Calculated properties

We ran r2SCAN ΔSCF on r2SCAN+rVV10 geometries on a surface Hf atom (bonded to 4 O and 2 F, and to F of the adsorbate; 1.0 Å below the adsorbate-free surface's top heavy atom) beside intact adsorbed MoF6 on fluorinated (001) surface of monoclinic HfO2 with a bridging F coverage of 7.6 nm⁻² (coverage 0.95 per nm²) (remark: its lab check passed, but had no case like this; one of several forms of this termination; the surface is metastable, as it has a lower form; partly dissociated, with a bond stretched by over 18%; at best metastable, as a reacted form is lower; less sure for a transition metal in a compound) and found that its XPS chemical shift of Hf 4f7/2 from the substrate component is 0.92 eV, its Hf 4f7/2 XPS shift due to initial-state effects, measured from the substrate's own peak is 0.66 eV and its Hf 4f7/2 core-level shift from the substrate line (final-state part only) is 0.26 eV.